Computed values

## I-42d AgGaSe2(101)/I-42d CdGeAs2(101) interface, lattice match 2
r²SCAN+rVV10 results
work of separation (WoS): 0.70 J/m2
shortest interatomic distance across the interface: 2.40 Å
interfacial dipole step Δ_dip: 0.09 eV

## bilayer SbSe2
r²SCAN+rVV10 results
remark: this method failed a lab check: work of separation
interlayer separation energy: 0.315 J/m2

## Pnma LaRhO3(110)/P63/mmc WSe2(0001) interface
r²SCAN+rVV10 results
work of interfacial separation: 0.64 J/m2
shortest interatomic distance across the interface: 2.47 Å
interface dipole (ID): -0.23 eV

## Fddd Sc2Se3(001)/F-43m ZnSe(110) interface
r²SCAN+rVV10 results
work of interfacial separation: 0.96 J/m2
shortest interatomic distance across the interface: 2.45 Å
interface dipole (ID): -0.38 eV